DFT results

elemental bismuth in #220 | r2SCAN+rVV10 | density 10.25 g/cm³ | energy above competing phases 156 meV/atom | cohesive energy 2.37 eV/atom | states at Fermi level 0.80 per eV per atom [experiment: Bi (A7, R-3m): density = 9.8 g/cm³ (293 K); Bi (R-3m): cohesive energy = 2.15 eV per atom]
Na4Sr4Ti3GeRu4O24 in #215 | r2SCAN meta-GGA | formation energy -2.28 eV/atom